Computed values

Q: What does PET-OMat-S+D3(BJ) (machine-learned potential) give for a neutral As vacancy (site 1 of 2) in Ga3NPAs [P3m1] (36-atom cell, from the pure elements)?
A: The formation energy E_f is 1.58 eV.

Q: What does PBEsol give for NbPt [Pmma]?
A: The DOS within ~0.2 eV of EF is 0.835 states/eV per atom and the ⟨vF⟩ is 4.137 10⁵ m/s.

Q: What does SevenNet-l3i5 (machine-learned potential) give for the H_i⁰ defect in β-potassium silanide [Pnma] (vs. pure elements, 40 atoms/cell)?
A: The formation energy E_f is -0.30 eV.

Task: estimate the HSE06 result for TaAs (tantalum arsenide) [I41md].
Answer: computed E_LUMO − E_HOMO 0.017 eV

Task: estimate the r2SCAN result for Ba2O15Sr3Ta4 [P3m1].
Answer: average volume per atom 13.8 A^3/atom

Q: What does LDA give for the Hf_i⁰ defect in FeGeHf [P4/nmm] (periodic cell with 24 atoms) (remark: doubtful: the average over energy may be far from the value at the Fermi level itself, and can even change the other way)?
A: The DOS within ~0.4 eV of EF is 0.676 states/eV per atom.

Task: estimate the MACE-MPA-0 (machine-learned potential) result for ordered AlP0.5As0.5 [P4/mmm].
Answer: average volume per atom 17.2 A^3/atom

Q: What does PBEsol give for the (11-20) surface of LaAuGe [P-6m2] (6.6 Å film)?
A: The work function Φ is 3.82 eV.

Task: estimate the EV93 result for the (11-20) surface of In2Al2AsSb3 [P3m1] (6.6 Å film).
Answer: computed band gap 0.79 eV

Q: What does r²SCAN+rVV10 give for the Co_Mn⁰ defect in a sheet of CoMn2O6 (periodic cell with 27 atoms) (remark: not the ground state)?
A: The electron affinity is 7.64 eV.

Task: estimate the PBEsol+DMFT result for Ba2NbO4 (001) [I4/mmm] (13.2-Å-thick slab).
Answer: max. long-lived d moment (PM state) 0.320 Bohr magnetons, instantaneous d-shell moment (maximum over sites) 1.467 Bohr magnetons and quasiparticle mass enhancement 1.295

Task: estimate the PBEsol result for the Mg_Zn⁰ defect (site 3 of 3) in HgMgTe5Zn3 [Cm] (vs. pure elements, 30 atoms/cell).
Answer: formation energy E_f -0.82 eV

Task: estimate the r²SCAN+SOC result for the Sn_In defect in CInZr3 [Cmcm] (site fraction 1/6).
Answer: substitutional energy -0.61 eV

Task: estimate the PBEsol+DMFT result for Re substituting for Ni in Ni [Fm-3m] (1 in 27).
Answer: max. long-lived d moment (PM state) 0.320 Bohr magnetons and instantaneous d-shell moment (maximum over sites) 1.042 Bohr magnetons

Q: What does EV93 give for CsRbK4Br6 [C2/m]?
A: The mean electronic dielectric constant ε∞ is 2.417 and the long-wavelength index of refraction (isotropic average) is 1.555.

Q: What does r2SCAN give for Ir2Ni (001) [I4/mmm] (10.8-Å-thick slab)?
A: The nearest-neighbor distance averaged over all atoms is 2.564 Å, the film thickness measured between the outermost atomic centers is 8.811 Å and the shortest interatomic distance d_min is 2.539 Å.

Q: What does r²SCAN+SOC give for Pt2PdTe6 [P-31m]?
A: The computed band gap is 0.00 eV.

Task: estimate the PBEsol result for a (11-20) thin film of InNbS2 (about 8 Å thick, with tantalum in place of the outermost niobium).
Answer: nearest-neighbor distance averaged over all atoms 2.503 Å, thickness between the outermost atoms 6.959 Å and substituent–host nearest-neighbor distance in the film 2.346 Å

Q: What does AM05 give for the Vac_In⁰ defect in Fe2Hf3In [P4/mmm] (periodic cell with 24 atoms)?
A: The DOS within ~0.4 eV of EF is 0.812 states/eV per atom.

Q: What does PBEsol give for the In_Cd defect (site 2 of 3) in ordered Zn0.5Cd0.5Te [P3m1] (doped with 11.1% indium) (remark: doubtful)?
A: The total magnetic moment per cell is 0.376 Bohr magnetons and the maximum site-projected spin moment is 0.077 Bohr magnetons.

Task: estimate the LDA result for a (001)-oriented surface of BaSnF6 (barium hexafluorostannate) [Fm-3m] (13.6-Å-thick slab).
Answer: valence band maximum below the vacuum level 8.98 eV

Q: What does MGGAC give for a (100) film of NiAu5 (about 13 Å thick ({100} on the underlying tetragonal axes))?
A: The work function Φ is 4.93 eV.

Q: What does HSE12s give for Sc2Se [P63/mmc]?
A: The DOS within ~0.2 eV of EF is 1.383 states/eV per atom.

Task: estimate the rVV10 result for a two-dimensional crystal of Sb2Se3 (antimony triselenide) [P21/c] (1L).
Answer: nearest-neighbor distance averaged over all atoms 2.635 Å, thickness between the outermost atoms 3.079 Å, unit cell dimension a 4.422 Å and lattice constant b 13.08 Å

Q: What does r2SCAN give for the S_O defect (site 2 of 3) in Bi2Ge2O7 [C2/m] (site fraction 1/21)?
A: The computed maximum bandgap in the neighbourhood of the Fermi energy is 2.459 eV and the computed E_LUMO − E_HOMO is 2.459 eV.

Task: estimate the r2SCAN result for RuSiTi [Pnma].
Answer: unit cell dimension a 6.126 Å, lattice constant b 3.978 Å and cell length c 7.120 Å

Task: estimate the HSE06 result for the (001) surface of Zr4TiC5 [I4/mmm] (11.5 Å film).
Answer: computed band gap 0.00 eV

Task: estimate the PBEsol result for CaIrRhSn2 (100) [P4/nmm] (4.4-Å-thick slab).
Answer: computed band gap 0.00 eV

Task: estimate the rev-vdW-DF2 result for the Se_i⁰ defect in Se5TaTe3W3 [P3m1] (periodic cell with 48 atoms) (remark: doubtful: the cells may differ in a second way, such as a distortion that only some of them made, so their differences needn't come from the stated change).
Answer: DOS within ~0.4 eV of EF 0.387 states/eV per atom

Q: What does HSE06 give for the (001) surface of Rb3Mn2Br7 [I4/mmm] (13.6 Å film) (remark: not the ground state)?
A: The electron affinity is 2.29 eV.

Q: What does r2SCAN give for the Vac_Al⁰ defect in AgAlCd2Se4 [I-42m] (periodic cell with 32 atoms)?
A: The computed maximum bandgap in the neighbourhood of the Fermi energy is 1.352 eV and the computed E_LUMO − E_HOMO is 0.000 eV.

Task: estimate the rVV10 result for the W_Nb defect (site 1 of 2) in NbSe2 (niobium diselenide) [P63/mmc] (doped with 6.25% tungsten).
Answer: DOS within ~0.4 eV of EF 0.645 states/eV per atom